- Ba3PtAu2Sb3 in R32: PET-OMat-S (machine-learned potential) atomic volume 31.5 A^3/atom
- Mg2Si2GeO8 in C2: sX-LDA calculated energy gap 6.05 eV